Simulation summary

Compound & Symmetry & System & Functional & Remark & Result \\
\hline
α-cristobalite SiO2(101) with 4.9 single silanols per nm² & - & band of the scissor of SiH2 bonded to I and O (one mode per cell) at the reacting site before the step O-SiH2I* + H2O → O-SiH2(OH)* + HI (earlier: SiH2I2 binds at O-H and loses I as HI), 1.6 nm² cell & rev-vdW-DF2 & such values missed their lab check in r2SCAN+rVV10 & harmonic frequency ω 931 cm^-1 \\
monoclinic HfO₂ & - & Al(Hf)–Hᵢ center, charge -2, C1 symmetry, local vibrational mode: the highest of 3 & PBEsol at r²SCAN's lattice & - & harmonic frequency ω 1349 cm^-1 \\
otherwise H-covered Si(110) & - & band of the rock of SiH2 bonded to Cl and Ge (one mode per cell) at the reacting site before the step SiH2Cl* → SiH* + HCl(g) (at two bonded surface atoms (Ge-SiH2Cl and Ge-H)), 1.3 nm² cell & GGA-PBEsol & - & harmonic frequency ω 452 cm^-1 \\
θ-Al2O3 & C2/m & interstitial H next to interstitial H, charge 0, Cs symmetry, local vibrational mode: the 4th highest of 5, mainly a rattling of the whole H2 molecule & r²SCAN & - & harmonic frequency ω 1030 cm^-1 \\
zinc-blende ZnSe & F-43m & vacancy of Se next to interstitial H, charge +1, C2v symmetry, local vibrational mode: the 3rd highest of 3, a bend or wag of H across its bonds to Zn and Zn & HSE06 at r²SCAN's lattice & - & harmonic vibrational frequency (64-site supercell, single k-point) 592 cm^-1 \\
β-Si₃N₄(0001) surface terminated with 6.0 NH₂ and 6.0 NH per nm² & - & band of the Si-N stretch of NH2 bonded to Hf and Si (mixed with the motion of the slab's own bonds; 4 modes per cell) at the reacting site before the step N-HfCl3* + NH3 → N-HfCl2(NH2)* + HCl (earlier: HfCl4 binds at N-H and loses Cl as HCl), in-plane cell area of 1.5 nm² & r²SCAN+rVV10 & such values missed their lab check in r2SCAN+rVV10 & intensity-weighted harmonic frequency ΣI_iω_i/ΣI_i 798 cm^-1; ω_harm (D in place of H) 781 cm^-1 \\
AlN(0001) with 0.75 ML NH₂ and 0.25 ML NH₃ on the top-layer Al atoms & - & band of the torsion of NH2 bonded to Al (mixed with the wag of NH2 bonded to Al; the lower in wavenumber of 2 such; one mode per cell), in-plane cell area of 1.0 nm² & r²SCAN+rVV10 & the slab has an unscreened polarization field & harmonic frequency ω 556 cm^-1; ω_harm (D in place of H) 408 cm^-1 \\
4H-SiC & P6₃mc & Cᵢ–Nᵢ center, 4H polytype, charge -1, C1 symmetry, local vibrational mode: the highest of 7, shared by the defect's N and C & r²SCAN & - & harmonic frequency ω 1316 cm^-1; localised-mode wavenumber in the harmonic approximation for ¹⁵N rather than ¹⁴N on the defect's N site 1299 cm^-1; harmonic frequency with ¹³C substituted for ¹²C at the defect C atom 1305 cm^-1 \\
Ge(100)-(2×1) with the dangling bond of each dimer atom saturated by H & - & band of the bend of GeH bonded to three Ge (10 modes per cell) at the reacting site before the step Ge-H* + Hf(NEtMe)4 → Ge-Hf(NEtMe)3* + HNEtMe, in-plane cell area of 1.3 nm² & GGA-PBEsol & - & intensity-weighted harmonic frequency ΣI_iω_i/ΣI_i 528 cm^-1 \\
GaN(0001), with OH on three in four of the top Ga atoms and H2O on the rest & - & band of the bend of OH bonded to Ga (mixed with the wag of OH2 bonded to Ga; the higher in wavenumber of 2 such; 7 modes per cell), 1.0 nm² cell & r²SCAN+rVV10 & the slab has an unscreened polarization field & intensity-weighted harmonic frequency ΣI_iω_i/ΣI_i 971 cm^-1; ω_harm (D in place of H) 718 cm^-1 \\